{"compound": "reaction Cu(hfac)(cod)* → Cu(cod)* + hfac* on Al-terminated θ-CuAl2(001) precovered with 15.9 Al per nm²", "system": "1.83 nm² cell, cod: 1,5-cyclooctadiene, hfac: hexafluoroacetylacetonate", "method": "RPBE//rev-vdW-DF2", "remark": "the saddle has no imaginary mode on a rigid slab", "transition-state energy referenced to the vapour-phase reactant [eV]": -0.72}
{"compound": "Si–C bond cleavage in the SiC or SiCO cluster model SiF3-CH2Si(OH)3 by F⁻ in aqueous solution", "system": "3 additional explicit water molecules, 1 M etchant, associative mechanism", "method": "ωB97M-V/C-PCM//B3LYP-D4", "remark": "this method missed its lab check", "ΔG_RC relative to isolated reactants (T = 25 °C) [kJ mol⁻¹]": 10.2, "ΔG_TS1 referenced to the separate reactants (Si–O bond making and H transfer, T = 25 °C) [kJ mol⁻¹]": 33.4, "ΔG for forming the first intermediate, an adduct, from the separate reactants at 25 °C [kJ mol⁻¹]": 1.3, "Gibbs free energy of TS2 (Si–F bond formation and 3 H transfers) relative to the separated reactants at 25 °C [kJ mol⁻¹]": 54.2, "free energy of intermediate 2 (an adduct) with respect to the isolated reactants at 25 °C [kJ mol⁻¹]": -0.5, "ΔG_TS3 (relative to separated reactants, Si-C breaking, H transfer, T = 25 °C) [kJ mol⁻¹]": 97.3}
{"compound": "Ta₂AlC", "space_group": "P6₃/mmc, #194", "system": "Mn incorporated on the C sublattice", "method": "r²SCAN", "Bader charge on Mn [e]": -0.59, "Mn magnetic moment [μ_B]": 0, "relaxation volume [Å3]": 9.8, "minimum Mn-Ta distance [Å]": 2.22, "minimum Mn-C distance [Å]": 2.26}
{"compound": "monoclinic ZrO2", "space_group": "P21/c", "system": "Ta on Zr's site, charge 0, spin 1/2, about C1 symmetry, nucleus: O with 1 Ta at 2.01 Å and 2 Zr at 2.10 to 2.16 Å, 2.01 Å from the atom with the most spin", "method": "r2SCAN on HSE06 geometries", "eQV_zz/h at the ¹⁷O nucleus [MHz]": -1.37, "atomic spin population (Voronoi partitioning) [electrons]": 0.024}
{"compound": "H/Ru(0001) (1 ML, fcc hollow)", "system": "N atom (bonded to 2 C and Si) of intact adsorbed SiH3(NEt2), 0.99 nm⁻² coverage", "method": "r2SCAN ΔSCF on r2SCAN+rVV10 geometries", "remark": "its lab check passed, but had no case like this", "N 1s binding energy (referenced to the Fermi level, calibrated to one measured line) [eV]": 398.15}
{"compound": "gaseous CH2FCl", "system": "name: chlorofluoromethane", "method": "G0W0@ωB97X-D3(BJ)//ωB97X-D3(BJ)", "remark": "not checked against measurements", "E_B of occupied level 8 (numbered from the HOMO, degenerate levels grouped) [eV]": 22.8, "E_B of occupied level 9 (numbered from the HOMO, degenerate levels grouped) [eV]": 26.6, "E_B of occupied level 10 (numbered from the HOMO, degenerate levels grouped) [eV]": 38.4}
{"compound": "HfSiO4", "space_group": "I41/amd", "system": "N on O's site, net spin 1 μB at charge +2 and 0 μB at charge +1, in a metastable form at charge +1", "method": "r²SCAN", "remark": "one charge is never the lowest (negative U); the same atoms are lower as another defect; from an extrapolated curve; such barriers missed their lab check, and real ones can be far lower", "classical barrier for hole capture at charge state +1 (configuration-coordinate diagram) [eV]": 0.05, "E_b (Marcus), hole capture, q = +1 [eV]": 0.06}
{"compound": "Mo", "space_group": "Im-3m", "system": "free-standing 0.42 nm diameter [110] nanowire, 4 atoms per repeat", "method": "r²SCAN", "remark": "this method missed its lab check on elements' work functions", "WF [eV]": 3.60}
{"compound": "(001) silicon with HfO2 over a nitrogen-containing SiO2 interlayer", "system": "Si atom (bonded to 1 F at 1.60 Å, 1 O at 1.64 Å and 2 Si at 2.35 Å; bonded to the added F; 0.5 Å into the Si from the Si/SiO2 interface at the channel's lower face) at a Si dangling bond (backed by two Si and one O) with added F (charge 0; 0.2 Å into the amorphous SiO2 from the Si/SiO2 interface at the channel's lower face) in a stack", "method": "HSE06 ΔSCF", "remark": "atoms' shifts narrowly missed their lab check; one small model of the interface; the frozen core made Si's shifts 12% too large in test molecules", "Si 2p binding energy minus its mean over interior atoms of the silicon without the defect [eV]": 2.08}
{"compound": "amorphous phase of In-Ga-Zn-O with 2:1:2 cation stoichiometry", "system": "O atom (bonded to 3 In and 1 Zn at 2.07 to 2.20 Å), quenched, defect-free, sample ID 5", "method": "r²SCAN", "remark": "such values missed their lab check; a learned potential made the glass", "C_Q(¹⁷O) [MHz]": -2.93, "EFG asymmetry parameter η": 0.38}
{"compound": "w-AlN", "system": "lithium-scandium pair (Li_Al–Sc_Al), charge 0, spin 1, about Cs symmetry, nucleus: Al with 4 N at 1.87 to 1.88 Å, 1.88 Å from the atom with the most spin, mean of 2 alike", "method": "r2SCAN on HSE06 geometries", "remark": "the isotropic part lacks core polarization", "a_iso(²⁷Al) [MHz]": -13.3, "b(²⁷Al) = (A_∥ − A_iso)/2 [MHz]": 0.34}
{"compound": "non-crystalline InGaZnO4 formed by cooling at 270 kelvin per picosecond", "system": "Ga atom (neighbours O at 1.83, 1.85, 1.85 and 1.87 Å; nearest metal Ga at 3.02 Å; 2.35 Å from the defect) at interstitial H (charge +1; as a hydroxyl; nearest metals Ga at 2.4 Å, Zn at 2.5 Å, Ga at 3.2 Å, Ga at 3.3 Å and In at 3.4 Å)", "method": "r²SCAN", "remark": "not checked against measurements; a learned potential made the glass; without the cell's charged background, about 0.2 eV higher per unit of positive charge; with the core hole its sign may differ", "Ga 1s XPS binding energy shift (initial-state approximation) referenced to the mean of all Ga sites in the defect-free film [eV]": 0.44, "initial-state ΔBE(Ga 1s) vs. the same atom without the defect [eV]": 0.48}